DFT results

DFT-HSE06 run on ZnAlSbTe (R3m) finished: energy of formation = -0.44 eV/atom
DFT-r2SCAN run on (221) Ti2TaSi2 surface (P4/mbm) finished: surface energy = 2.44 J/m2
r2SCAN+rVV10 run on (010) AgCdInSe3 surface (Cm) finished: ionization energy = 5.72 eV
DFT-r2SCAN run on TmCuPb (P63mc) (remark: 4f moments left out) finished: net moment = 0.00 μB/atom
DFT-r2SCAN run on NiRu5Al6 (Immm), (101) surface, no spin finished: work function = 4.35 eV
DFT-r2SCAN run on La8Hf15CoIr16 (P-4m2) finished: largest atomic moment = 2.09 μB, magnetisation = 0.00 T, size of the spin polarisation at Fermi level = 0.00 %, lead of parallel spins over the best other order = -5 meV per magnetic atom
DFT-HSE06 run on Cd2BeO3 (Cmc21) finished: calculated band gap = 2.15 eV
DFT-r2SCAN run on (213) TiAl3-type Pd3Tl surface finished: work function = 4.54 eV